Calculated properties

| Crystal | Case | Theory | Remark | Result |
|---|---|---|---|---|
| clean (110) surface of tungsten | (diethylamino)trimethylsilane adsorbed, 1.13 nm² supercell, gas pressure 10 Pa | transition-state theory on r²SCAN+rVV10 | - | common logarithm of the fraction of sites occupied by the intact molecule at equilibrium at 250 °C, disregarding reactions -3.6 |
| bare amorphous Al$_{2}$O$_{3}$ substrate | surface Al atom (bonded to 4 O, and to Cl of the adsorbate; 1.0 Å below the adsorbate-free surface's top heavy atom) beside intact adsorbed HfCl4, θ = 0.90 nm⁻² | PBEsol ΔSCF on r²SCAN+rVV10 geometries | its lab check passed, but had no case like this; one small patch, and a learned potential made the glass; its calibration, in a metal, may not carry over; at best metastable, as a reacted form is lower | Al 2p3/2 XPS peak position on a binding-energy scale zeroed at the adsorbate-free surface's vacuum level and calibrated with one measured line 80.28 eV |
| rock-salt AlN with 18.8% of the cations replaced by Zn and 6.25% of the N atoms removed for charge neutrality | zero pressure, one Al$_{39}$Zn$_{9}$N$_{45}$ SQS | HSE06 on r²SCAN+rVV10 geometries | the same calculation in r2SCAN+rVV10 missed its lab check | energy referenced to the wurtzite polymorph 302.6 meV per formula unit |
| the fcc Cu(001) / Al-terminated θ-CuAl2(001) junction | listed from the bottom up, matched at 29:5 surface cells, strained by up to 0.7%, each crystal's close-packed rows turned from the last one's by 3° | r²SCAN | this method missed its lab check; an idealized interface | W$_{adh}$, CuAl$_{2}$ on Cu 2.45 J m-2 |